r2SCAN on r2SCAN+rVV10 geometries run on (0001) face of ruthenium with 25% of its hcp hollows filled by oxygen in a 2×2 superstructure, Cl atom (in ClHSi; bonded to Si, and to Ru of the surface) of reacted SiH2Cl2 (split into ClHSi (on O and Ru), H (on Ru) and Cl (on Ru)), surface coverage 0.99 nm⁻² (remark: other products may be lower) finished: Q_Bader of Cl (ground state) = -0.67 e, QTAIM charge of Cl in the presence of the core hole, including the hole's charge = -0.06 e, extra electrons in the adsorbate's Bader volumes with the core hole relative to the ground state (overestimate of charge transfer) = 0.64
r2SCAN on r2SCAN+rVV10 geometries run on Ir(111)-(2×2) with 0.25 ML of O in fcc sites, Cl atom (in CH3AlCl; bonded to Al) of reacted AlMe2Cl (split into CH3AlCl (on Ir and O) and CH3 (on O)), surface coverage 0.98 nm⁻² (remark: other products may be lower) finished: Q_Bader of Cl (ground state) = -0.80 e, QTAIM charge of Cl in the presence of the core hole, including the hole's charge = -0.02 e, extra electrons in the adsorbate's Bader volumes with the core hole relative to the ground state (overestimate of charge transfer) = 0.45